Within CHGNet 0.3.0+D3(BJ) (machine-learned potential), Sc2AlN3 (P-3m1) (remark: without LO-TO splitting) is found to have an ω_max(Γ) of 671 cm⁻¹.